DFT results

Q: What does r2SCAN meta-GGA give for dolomite-type MgB₂SnO₆ (remark: doubtful)?
A: The direction-averaged hole mass mh (harmonic mean) is 2.378 m_e.

Task: estimate the DFT (PBEsol) result for rhombohedral AlCuAsCl (R3m, no. 160) (biaxial ε∥ = +1.2%, (0001) plane).
Answer: direction-averaged hole mass mh (harmonic mean) 0.345 m_e, strain energy per atom 2.114 meV/atom and half-trace of the in-plane stress tensor (compression negative) 1.413 GPa

Q: What does DFT-LDA give for Sn2GeSiN4 (Pmc21) (remark: doubtful)?
A: The direction-averaged hole mass mh (harmonic mean) is 0.423 m_e.

Task: estimate the AM05 result for orthorhombic GaBO₂S (Ima2, no. 46) (sheared by +2.4% between the [010] and [001] axes) (remark: doubtful).
Answer: direction-averaged hole mass mh (harmonic mean) 3.137 m_e

Q: What does optB86b-vdW give for a free-standing 2D crystal of InSbSe₃ (at the lattice parameters of BiSbSe₃) (remark: doubtful)?
A: The direction-averaged hole mass mh (harmonic mean) is 0.415 m_e.

Task: estimate the DFT (PBE) result for cubic Co₄CdCaO₈ (F4̄3m, no. 216) (under an applied pressure of 5 GPa) (remark: doubtful).
Answer: direction-averaged hole mass mh (harmonic mean) 5.050 m_e

Task: estimate the GFN1-xTB (tight binding) result for hexagonal Mo₃WS₈ (P6̄m2, no. 187) (+1% biaxial strain parallel to (0001), zero out-of-plane strain) (remark: doubtful: it relaxed to a cell whose proportions differ from the given one's by over 8%).
Answer: direction-averaged hole mass mh (harmonic mean) 0.848 m_e, strain energy per atom 2.195 meV/atom and half-trace of the in-plane stress tensor (compression negative) 1.974 GPa

Q: What does DFT (PBEsol) give for orthorhombic ScYBN₃ (Imm2, no. 44) (remark: doubtful)?
A: The direction-averaged hole mass mh (harmonic mean) is 0.694 m_e.

Task: estimate the DFT (PBEsol) result for trigonal GaInSc₂O₆ (P3̄m1, no. 164).
Answer: direction-averaged hole mass mh (harmonic mean) 0.692 m_e

Q: What does DFT (PBE) give for RbAlSiO4 (P63) (-1.5% uniaxial strain along [11-20]) (remark: doubtful)?
A: The direction-averaged hole mass mh (harmonic mean) is 1.957 m_e.

Task: estimate the DFT (PBE) result for cubic MgK₂GeO₄ (F4̄3m, no. 216) (remark: doubtful).
Answer: direction-averaged hole mass mh (harmonic mean) 2.352 m_e

Task: estimate the DFT (PBEsol) result for rhombohedral AlInMgO₄ (R3m, no. 160) (under an applied pressure of 1.5 GPa).
Answer: direction-averaged hole mass mh (harmonic mean) 2.507 m_e